Cu2SnTe3 (space group Cm) / N12 / density of states within about 0.4 eV of the Fermi level 0.196 states/eV per atom
oP10-CrB₄ / DFT (r2SCAN) / density of states within about 0.4 eV of the Fermi level 0.108 states/eV per atom / shear modulus (Hill average) 279.8 GPa / Young's modulus (Hill average) 633.1 GPa / highest zone-centre vibration of the computed cell 953.1 cm⁻¹ / Poisson's ratio (Hill average) 0.132 / longitudinal speed of sound in a polycrystal 12.35 km/s
RhCuTe4 (space group P2/m) / DFT (PBEsol) / density of states within about 0.4 eV of the Fermi level 0.421 states/eV per atom / highest zone-centre vibration of the computed cell 215.1 cm⁻¹
HfNbWAl₉ (space group Fmm2, #42) / HSEsol / density of states within about 0.4 eV of the Fermi level 0.140 states/eV per atom
V4SiTe8 (space group F-43m) / optPBE-vdW / density of states within about 0.4 eV of the Fermi level 0.584 states/eV per atom / spin polarisation near the Fermi level -26.61 % / largest spin moment on one atom 1.098 μB
Ta₂ZrSi₃C₆ (space group P3m1, #156) / DFT (PBEsol) / density of states within about 0.4 eV of the Fermi level 0.316 states/eV per atom
NbF₄ (space group I4/mmm, #139) / DFT (r2SCAN) / density of states within about 0.4 eV of the Fermi level 0.525 states/eV per atom
MnSb₂ (space group I4/mcm, #140) / DFT (PBEsol) / density of states within about 0.4 eV of the Fermi level 0.648 states/eV per atom / spin polarisation near the Fermi level -5.71 % / shear modulus (Hill average) 31.39 GPa / Young's modulus (Hill average) 82.01 GPa / elastic constant C11 134.2 GPa / elastic constant C12 25.86 GPa
CuAg2 (space group Fmmm) / HISS (remark: doubtful: the cells may differ in a second way, such as a distortion that only some of them made, so their differences needn't come from the stated change) / density of states within about 0.4 eV of the Fermi level 0.220 states/eV per atom
MnFe₅ (space group P2/m, #10) / DFT (r2SCAN) (remark: doubtful: the cell isn't fully relaxed) / density of states within about 0.4 eV of the Fermi level 0.938 states/eV per atom / spin polarisation near the Fermi level -45.39 % / largest spin moment on one atom 3.152 μB
Rh₆CuNiAl₄ (space group I4/mmm, #139), -2.25% biaxial strain in the (100) plane, other dimensions held / DFT (r2SCAN) / density of states within about 0.4 eV of the Fermi level 0.481 states/eV per atom / spin polarisation near the Fermi level -24.92 % / largest spin moment on one atom 1.126 μB / energy relative to the unstrained cell 22.42 meV/atom / mean in-plane stress, positive in tension -13.10 GPa
PdTeSe (space group P3m1, #156) / WC / density of states within about 0.4 eV of the Fermi level 0.449 states/eV per atom
CaAuIn₂ (space group Cmcm, #63) / hybrid DFT (HSE06) / density of states within about 0.4 eV of the Fermi level 0.245 states/eV per atom / highest zone-centre vibration of the computed cell 178.3 cm⁻¹
Hf₂Zr₄TiVN₄ (space group Imm2, #44) / DFT (r2SCAN) / density of states within about 0.4 eV of the Fermi level 0.479 states/eV per atom / highest zone-centre vibration of the computed cell 550.3 cm⁻¹
W2Ti2Te5Se3 (space group Pm) / r2SCAN+rVV10 / density of states within about 0.4 eV of the Fermi level 0.363 states/eV per atom
YScAg3 (space group Cmcm) / AM05 / density of states within about 0.4 eV of the Fermi level 0.716 states/eV per atom
PbGe₃ (space group I4̄2d, #122) / DFT (r2SCAN) / density of states within about 0.4 eV of the Fermi level 0.075 states/eV per atom
La₅YAu₄Ag₂ (space group I4mm, #107) / DFT (PBEsol) / density of states within about 0.4 eV of the Fermi level 0.931 states/eV per atom
Mg₄Mn₄SnSi₂Ge (space group I4mm, #107) / hybrid DFT (HSE06) / density of states within about 0.4 eV of the Fermi level 0.267 states/eV per atom / spin polarisation near the Fermi level -13.79 % / largest spin moment on one atom 4.230 μB / energy of mixing from Mg4Mn4Si3Ge and Mg4Mn4Sn3Ge in the I4mm structure 12.58 meV/atom
Ta₃NbV₂C₆ (space group P3m1, #156) / hybrid DFT (HSE06) / density of states within about 0.4 eV of the Fermi level 0.305 states/eV per atom
Mo2RuIr5Al4 (space group I4/mmm), +0.8% uniaxial strain along [100] / DFT (PBEsol) / density of states within about 0.4 eV of the Fermi level 0.319 states/eV per atom / energy relative to the unstrained cell 0.979 meV/atom / uniaxial stress, positive in tension 2.855 GPa
MgTi₂O₄ spinel (space group Fd3̄m, #227), +3% biaxial strain in the (110) plane, other dimensions held / DFT (LDA) / density of states within about 0.4 eV of the Fermi level 0.636 states/eV per atom / energy relative to the unstrained cell 24.29 meV/atom / mean in-plane stress, positive in tension 11.61 GPa
V₃Ta₂NbC₆ (space group P4mm, #99) / vdW-DF2 / density of states within about 0.4 eV of the Fermi level 0.497 states/eV per atom
InGa₅NPSb₄ (space group Pmm2, #25) / r2SCAN+D3(BJ) / density of states within about 0.4 eV of the Fermi level 0.055 states/eV per atom
Ca₃YLu₂Ni₆ (space group Cmmm, #65), on the lattice of Ca3YLu2Rh6 / DFT (LDA) / density of states within about 0.4 eV of the Fermi level 0.600 states/eV per atom
TaNbAsP (space group Imm2, #44) / r2SCAN+SOC / density of states within about 0.4 eV of the Fermi level 0.190 states/eV per atom
Co₃Ni₅ (space group P2/m, #10) / mBEEF / density of states within about 0.4 eV of the Fermi level 0.859 states/eV per atom / spin polarisation near the Fermi level -67.92 % / largest spin moment on one atom 1.957 μB
ZrTa₃Si₄Te₄ (space group I4mm, #107) / HSE12s / density of states within about 0.4 eV of the Fermi level 0.310 states/eV per atom
MgIn₄GaO₈ (space group R3m, #160) / DFT (PBEsol) / density of states within about 0.4 eV of the Fermi level 0.087 states/eV per atom / shear modulus (Hill average) 51.29 GPa / Young's modulus (Hill average) 137.3 GPa / highest zone-centre vibration of the computed cell 552.6 cm⁻¹ / energy of mixing from MgGa5O8 and MgIn5O8 in the F-43m structure 12.81 meV/atom / Poisson's ratio (Hill average) 0.339
AuPd (space group Pmma, #51), on the lattice of AuAg / HSE12s / density of states within about 0.4 eV of the Fermi level 0.425 states/eV per atom
TaTiB4 (space group Pmmm), 1 + 1 superlattice / AM05 / density of states within about 0.4 eV of the Fermi level 0.233 states/eV per atom
Mg₃Cu₃S₄Te₂ (space group P3m1, #156), at 1 GPa / DFT (LDA) / density of states within about 0.4 eV of the Fermi level 0.568 states/eV per atom